First-principles data

Q: What does rev-vdW-DF2 give for CH$_3$CHCH$_3$* on Si-terminated NiSi$_2$(111) (remark: this method missed its lab check)?
A: The formation energy relative to CH$_4$(g) and H$_2$(g) is 0.96 eV.

Q: What does r²SCAN+rVV10//rev-vdW-DF2 give for SiF$_2$N(CH$_3$)$_2$ on tetragonal MoSi$_2$(112) with Si termination (remark: the same calculation in rev-vdW-DF2 missed its lab check)?
A: The formation energy against CH$_4$(g), NH$_3$(g), SiH$_4$(g), HF(g) and H$_2$(g) is -2.88 eV.

Q: What does rev-vdW-DF2 give for CH$_3$CHOH* on Ru(0001) (remark: this method missed its lab check)?
A: The formation energy (gas-phase references: CH$_4$, H$_2$O, H$_2$) is 1.23 eV.

Q: What does HSE06 hybrid DFT give for the nitrogen-on-oxygen substitutional defect in InGaZnO$_4$ (amorphous, low density, 5.53 g/cm³) (O site with d(O–Zn) = 1.96 Å and d(O–In) = 2.05, 2.07 Å in the defect-free cell, ε$_F$ at CBM, μ = ½E(N$_2$) and ½E(O$_2$)) (remark: a learned potential made the glass; not checked against measurements, and a related check on crystals missed; one site in one model)?
A: The charged-state formation energy (q = -1) is 3.78 eV.

Q: What does rev-vdW-DF2 give for star-C4 adsorbed on Co/Si-terminated CoSi(100) (star-C4: three bare carbon atoms around a fourth) (remark: this method missed its lab check)?
A: The formation energy relative to CH$_4$(g) and H$_2$(g) is 8.19 eV.

Q: What does HISS give for oxygen interstitial defect in amorphous In-Ga-Zn oxide of metal composition In:Ga:Zn = 3:1:1 (at a site where it rests at charge 0 as a peroxide ion, with O bonded to Zn at 2.00 Å, In at 2.19 Å, In at 2.21 Å, and O bonded to In at 2.33 Å, In at 2.42 Å, Zn at 2.50 Å, In at 2.55 Å, Fermi level at the conduction band minimum, against ½O2) (remark: a learned potential made the glass; not checked against measurements, and a related check on crystals missed; one site in one model)?
A: The charged-state formation energy (q = 0) is 0.96 eV and the charged-state formation energy (q = -2) is -1.64 eV.

Task: estimate the rev-vdW-DF2 result for Mo(PF3)4 adsorbed on Mo(110) (remark: this method missed its lab check).
Answer: ΔE$_{form}$ (ref. Mo(s), HF(g), PH$_3$(g), H$_2$(g)) -9.65 eV

Q: What does r²SCAN+rVV10//rev-vdW-DF2 give for iPr-amd adsorbed on Al/Co-terminated CoAl(110) (iPr-amd: N,N'-diisopropylacetamidinate) (remark: the same calculation in rev-vdW-DF2 missed its lab check; the slab's lower magnetic state isn't used)?
A: The formation energy (gas-phase references: CH$_4$, NH$_3$, H$_2$) is 5.81 eV.